Calculations on NaGaSn7 (space group P-43m) (start: HSE06) with G₀W₀@HSE06 with spin-orbit coupling yield an energy margin of the topological classification (G0W0) of 0.57 eV, an E_inv (G0W0, negative for inverted bands) of -0.57 eV and a lasting inversion energy E_inv at the G_0W_0 level of -0.57 eV.

Calculations on a TcNi2B2(012) slab (space group Pmmn) (treated as non-magnetic) with r2SCAN yield an E_vac − EF of 4.9 eV.

With r²SCAN+U, we obtain for Ba2NiIrO6 (space group Fm-3m) a magnetic moment of 0.0 μB per atom.

With r2SCAN, we obtain for Co6IrPd (space group Fm-3m) a modulus of rigidity (G) of 92 GPa and an E of 242 GPa.

With r²SCANh, we obtain for PrY3H6 (space group P-3m1) (remark: 4f levels left out) a theoretical band gap Eg of 0.0 eV.

Calculations on BaTiO (space group Cmcm) with r2SCAN (remark: the magnetic order is undecided) yield a magnetic moment of 0.0 μB per atom.

With HSE06, we obtain for FeScO3 (space group Pnma) a theoretical Eg^dir of 3.56 eV.

Calculations on a Sr2HfS3(10-12) slab (space group P6_3/mmc) with r²SCAN+rVV10 yield a surface energy γ of 0.9 J/m2.

With r2SCAN, we obtain for Fe3Si5 (space group I4/mcm) an average volume per atom of 12 Å³/atom.

With r2SCAN, we obtain for CaZrO (space group R3m) a ΔEf of -2.1 eV/atom.

With r²SCAN+rVV10, we obtain for a HgSb2S(11-20) slab (space group R3m) a surface energy γ of 0.4 J/m2.

With r2SCAN, we obtain for MgBe2H6 (space group C2/c) a ΔEf of -0.1 eV/atom.